Simulation summary

Within B3LYP-D3(BJ) saddle energies with OrbMol vibrations in Eyring rates, HF + O=C(O)C(F)F (260 °C, 10000 Pa) (remark: the pressure is the additive's, beside 1,000 Pa of HF) is found to have a helper-mediated fraction of the overall rate on nitride of 0.93, a log10 of the nitride etching rate in nm min⁻¹ of -1.65 and a decimal logarithm of the selectivity in favour of nitride of 3.83.
LaMo6Se8 (R-3) was studied in r2SCAN (remark: the magnetic order is undecided), where its net spin moment equals 0.05 μ_B/atom.
Within r2SCAN, Ti2HgN (0001) (P63/mmc) (terminated at a different atomic plane) is found to have a work function φ of 4.06 eV.
Within r2SCAN+rVV10, GdBrCl (P63mc) is found to have an E_exfol of 13.3 meV/Å² and an exfoliation energy without dispersion correction of 2.1 meV/Å².
TlBaOBr (C2/m) was studied in r2SCAN, where its electronic dielectric permittivity εel (r2SCAN meta-GGA) equals 3.88.
Within PBEsol, melilite-type Sr2MgGe2O7 is found to have a net spin moment of 0.00 μ_B/atom.
Within r2SCAN, TiCuGe2 (I4/mmm) is found to have an E_f of -0.27 eV/atom.
Within HSE06, BaSrScAlPo5 (Cmc21) is found to have a calculated smallest direct band-gap energy Eg,dir of 1.31 eV.
K2W3P3 (P-6m2) was studied in PBE, where its calculated energy gap equals 0.00 eV.
Si: silicon with 1 C and 1 Si added, in charge state +2, structure 22f941 was studied in r2SCAN, where its energy referenced to the starting point equals 0.04 eV.
Within LDA against the same mixture, BaAl4 (I4/mmm) (compare: mixture) is found to have a ΔE_LDA vs. competing-phase mixture of -101 meV per atom.
Within RPBE, PrCo2As2 (001) (I4/mmm) is found to have an Ead of C using RPBE of 3.21 eV, an E_ads of CH3 (RPBE) of 0.54 eV and a relative adsorption energy Ead(C) − Ead(CH3) at the RPBE level of 2.67 eV.